DFT results

crystal & symmetry & case & theory & result & experiment \\
\hline
rhombohedral intermetallic Li$_{5}$TlSn & R3m & - & r2SCAN meta-GGA & density 4.64 g/cm³; energy above competing phases -6 meV/atom; cohesive energy 2.26 eV/atom; states at Fermi level 0.22 per eV per atom & - \\
orthorhombic HSi$_{3}$O$_{5}$F & Ama2 & - & r2SCAN meta-GGA & density 1.46 g/cm³; energy above competing phases 31 meV/atom; cohesive energy 5.80 eV/atom & - \\
tetragonal NaCaNi$_{4}$As$_{4}$ (sodium calcium nickel arsenide) & P4/nmm & - & r²SCAN+rVV10 & density 6.20 g/cm³; energy above competing phases 2 meV/atom; cohesive energy 4.09 eV/atom; states at Fermi level 0.51 per eV per atom & - \\
rhombohedral PrYS$_{3}$ (praseodymium yttrium sulfide) & R32 & - & r2SCAN meta-GGA & density 3.99 g/cm³; energy above competing phases 65 meV/atom & - \\
trigonal Mo$_{2}$ZnN (molybdenum zinc nitride) & P$\bar{3}$m1 & - & r2SCAN meta-GGA & density 8.92 g/cm³; cohesive energy 4.60 eV/atom; states at Fermi level 0.49 per eV per atom & - \\
orthorhombic Ca$_{2}$Fe$_{2}$O$_{5}$ (calcium iron oxide) & Pmc2$_{1}$ & - & r²SCAN+U & density 3.97 g/cm³ & Ca2Fe2O5 (Pnma): density 4.026 g/cm³ (X-ray density, X-ray diffraction) \\
tetragonal Mn$_{2}$Co$_{3}$NiGe$_{2}$ (manganese cobalt nickel germanide) & P$\bar{4}$m2 & - & r2SCAN meta-GGA & density 8.67 g/cm³; energy above competing phases -17 meV/atom; cohesive energy 4.43 eV/atom; states at Fermi level 0.20 per eV per atom & - \\
orthorhombic intermetallic Ca$_{5}$NiZn$_{2}$ & Fmmm & - & r2SCAN meta-GGA & density 2.90 g/cm³; energy above competing phases 12 meV/atom; cohesive energy 2.39 eV/atom; states at Fermi level 0.80 per eV per atom & - \\
orthorhombic MnMoBr$_{5}$ (manganese molybdenum bromide) & C222$_{1}$ & - & r²SCAN+U+rVV10 & density 4.43 g/cm³ & - \\
cubic intermetallic GdAg$_{3}$ & Pm$\bar{3}$m & - & r2SCAN meta-GGA & density 9.38 g/cm³; energy above competing phases 184 meV/atom; cohesive energy 3.17 eV/atom; states at Fermi level 0.57 per eV per atom & - \\
Mg3NiS4 & Pm-3m & - & r²SCAN+rVV10 & density 3.25 g/cm³; energy above competing phases 51 meV/atom; cohesive energy 4.18 eV/atom & - \\
hexagonal Ca$_{2}$Pt$_{9}$B$_{5}$ (calcium platinum boride) & P$\bar{6}$m2 & - & r2SCAN meta-GGA & density 12.88 g/cm³; cohesive energy 5.95 eV/atom; states at Fermi level 0.355 per eV per atom & - \\
Th2CO2 & P-3m1 & - & r2SCAN meta-GGA & density 10.11 g/cm³; cohesive energy 7.68 eV/atom & - \\
hexagonal CeNi$_{3}$RhB (cerium nickel rhodium boride) & P6/mmm & - & r2SCAN meta-GGA & density 9.15 g/cm³; energy above competing phases 39 meV/atom; cohesive energy 5.41 eV/atom; states at Fermi level 0.86 per eV per atom & - \\
tetragonal Ba$_{3}$Nb$_{4}$O$_{12}$ (barium niobium oxide) & I4/mmm & - & r2SCAN meta-GGA & density 6.10 g/cm³; energy above competing phases 7 meV/atom; cohesive energy 6.59 eV/atom; states at Fermi level 0.20 per eV per atom & - \\
cubic intermetallic Mg$_{3}$Bi$_{2}$ & Ia$\bar{3}$ & ISPIN = 1 & r2SCAN meta-GGA & density 5.22 g/cm³; cohesive energy 2.26 eV/atom & Mg3Bi2 (P-3m1): density 5.945 g/cm³ (298 K) \\